DFT (r2SCAN) predicts that La2RuPt (No. 123) has an energy of formation of -0.7 eV per atom.
DFT (r2SCAN) gives Ba6PtO5 (No. 12) a shear modulus of 27.7 GPa, a Young's modulus of 72.6 GPa, a Poisson ratio of 0.31, a density of 6.59 g/cm³, a hydrostatic bulk modulus of 64.4 GPa and a universal anisotropy index of 0.24.
DFT (r2SCAN) predicts that Y2Mg2Ru (No. 139) has a mean Bader charge (Y) of 1.37 e, a mean Bader charge (Mg) of -0.27 e and a mean Bader charge (Ru) of -2.20 e.
r2SCAN+U predicts that Li2VCl4 (No. 65) has a shear modulus of 17.3 GPa, a Young's modulus of 42.8 GPa, a Poisson ratio of 0.24, a density of 2.52 g/cm³, a hydrostatic bulk modulus of 26.8 GPa and a universal anisotropy index of 0.23.
DFT (r2SCAN) gives CaZrPt2Ga2 (P-3m1) an interband ε2 (0.5 eV) of 57, an interband ε2 (0.75 eV) of 25, an interband ε2 (1 eV) of 12, an interband ε2 (1.25 eV) of 9.9, an interband ε2 (1.5 eV) of 12 and an interband ε2 (2 eV) of 9.5.
DFT (r2SCAN) gives Ca3Al2Si2 (No. 71) an elastic constant (C11) of 139 GPa, an elastic constant (C12) of 20.2 GPa, an elastic constant (C13) of 28.3 GPa, an elastic constant (C22) of 82.0 GPa, an elastic constant (C23) of 24.9 GPa and an elastic constant (C33) of 119 GPa.
r2SCAN+rVV10 predicts that Ba3Ag4Bi4 (No. 71) has an energy of formation of -0.6 eV per atom.
r2SCAN+rVV10 predicts that NiPtBi4 (No. 14) has an interband ε2 (3 eV) of 15 and an interband ε2 (5 eV) of 6.1.
DFT (r2SCAN) predicts that La2Ir3ZnAl4 (No. 115) has a reflectance (450 nm) of 56 %, a reflectance (550 nm) of 53 %, a reflectance (633 nm) of 54 % and a reflectance (650 nm) of 56 %.
DFT (r2SCAN) predicts that KYb3F10 (No. 225) has a nearest neighbours (Yb–F) of 2.17 Å and a nearest neighbours (K–F) of 2.72 Å.
r2SCAN+U predicts that tetragonal spinel manganese orthotitanate has a bulk modulus of 156 GPa.
r2SCAN+rVV10 predicts that PtS2O6F2 (P-3) has a cohesive energy with spin-orbit coupling of 4.00 eV/atom.